Computed values

crystal; symmetry; case; theory; ionization energy [eV]
(01-12) KTe3O6F surface; R-3; top layer Te, then O, from the bulk band edges; DFT-HSE06; 7.23